Compound; Space group; Functional; Result
rhombohedral Sc5PTe4; No. 166; r2SCAN; E_form -1.38 eV per atom
tetragonal Ga2GeSb; No. 122; r2SCAN+rVV10; "electric field gradient (EFG) Vzz at gallium nuclei -3.96 ×10²¹ V/m²; Ga quadrupolar asymmetry parameter ηQ 0.81; Ga quadrupolar coupling magnitude 16.4 MHz; highest Ga NQR frequency 9.03 MHz; electric field gradient (EFG) Vzz at germanium nuclei -0.65 ×10²¹ V/m²; Ge quadrupolar asymmetry parameter ηQ 0.00"
orthorhombic RhSbS; No. 31; HSE06; "computed minimum direct energy gap 1.50 eV; computed Eg^SOC 0.53 eV; computed minimum direct band gap with spin-orbit coupling 1.41 eV"
tetragonal Sr-Mg-Ir-Sn compound Sr2MgIr3Sn4; No. 115; r2SCAN; "Fermi-level DOS projected onto Sr 4d orbitals (per eV per Sr atom) 0.55; Fermi-level DOS projected onto Ir 5d orbitals (per eV per Ir atom) 0.78; Fermi-level DOS projected onto Sn 5s orbitals (per eV per Sn atom) 0.035; Fermi-level DOS projected onto Sn 5p orbitals (per eV per Sn atom) 0.53"
trigonal sodium manganese vanadium chloride (NaMnVCl6); No. 163; r2SCAN+U; "energy above the convex hull 0.0 meV atom⁻¹; density ρ 2.66 g/cc"
monoclinic bismuth iron titanium oxide (Bi2FeTiO6); No. 15; r2SCAN+U; "computed minimum direct energy gap 1.67 eV; computed Eg^SOC 1.39 eV"
AgSeO4; C2/c; r2SCAN; "electron effective mass me* at 8° from c 4.3 m_0; electron effective mass along b 7.3 m_0; mn* at 8° to the bc-plane normal 10 m_0"
tetragonal Ti-Ta-Nb compound TiTa2Nb5; No. 139; r2SCAN; "ratio of absorption cross-section to particle volume for a small sphere suspended in water at wavelengths of 400 to 700 nm 15 μm²/μm³; ratio of absorption cross-section to particle volume for a small sphere suspended in water at wavelengths of 700 to 1350 nm 4.0 μm²/μm³"